{"formula": "silanol-terminated SiO2(101) in the α-cristobalite structure, αOH = 4.9 OH/nm² (single silanols only)", "case": "reaction O-AlEt2* + OH → O-AlEt(OH)* + Et (ligand's substitution by a radical; following O-H* + AlEt3 → O-AlEt2* + C2H6; the grafted Al is bonded to one O and one OH of the surface), 1.63 nm² supercell", "xc": "RPBE//r2SCAN+rVV10", "remark": "not checked against measurements; the surface has already gained unpaired spins", "reactant adsorption energy (negative if bound) [eV]": -2.63}